compound; case; theory; ¹⁷O principal hyperfine coupling constant (smallest in magnitude) [MHz]; ¹⁷O principal hyperfine coupling constant (middle by magnitude) [MHz]; ¹⁷O principal hyperfine coupling constant (largest in magnitude) [MHz]; core-polarisation term of the isotropic ¹⁷O HFCC [MHz]
α-quartz silicon dioxide; sulfur at the oxygen position paired with an oxygen self-interstitial, charge +1, spin 1/2, about C1 symmetry, nucleus: O with 2 Si at 1.61 to 1.62 Å, 2.98 Å from the atom with the most spin; HSE06 hybrid DFT; -2.86; -2.88; -11.7; 2.17